Computed values

We ran DFT-r2SCAN on the (001) surface of La$_2$OS$_2$ (P2$_1$/c, #14) and found that its surface energy per unit area is 0.8 J/m^2. When the (101) surface of TaBe$_8$Sn$_7$As$_{16}$ (I$\bar{4}$, #82) is calculated with DFT-r2SCAN, the surface energy per unit area is 0.8 J/m^2.